compound & symmetry & method & result \\
\hline
CaInLaMg & F$\bar{4}$3m & DFT-r2SCAN & states at the Fermi level per eV per atom of its element (Ca 3d) 0.39; states at the Fermi level per eV per atom of its element (La 5d) 0.76; states at the Fermi level per eV per atom of its element (La 4f) 0.082; states at the Fermi level per eV per atom of its element (In 5s) 0.020; states at the Fermi level per eV per atom of its element (In 5p) 0.13 \\
Cr$_{3}$Hf$_{2}$W & R$\bar{3}$m & DFT-r2SCAN & states at the Fermi level per eV per atom of its element (Hf 5d) 0.27; states at the Fermi level per eV per atom of its element (W 5d) 0.24; states at the Fermi level per eV per atom of its element (Cr 3d) 0.50 \\
MnN$_{5}$Ti$_{4}$ & I4/mmm & DFT-r2SCAN & states at the Fermi level per eV per atom of its element (Mn 3d) 0.43; states at the Fermi level per eV per atom of its element (Ti 3d) 0.63; states at the Fermi level per eV per atom of its element (N 2p) 0.11 \\
NiUZn & P$\bar{6}$2m & DFT-r2SCAN & states at the Fermi level per eV per atom of its element (U 6d) 0.40; states at the Fermi level per eV per atom of its element (U 5f) 1.01; states at the Fermi level per eV per atom of its element (Ni 3d) 0.18; states at the Fermi level per eV per atom of its element (Zn 3d) 0.009 \\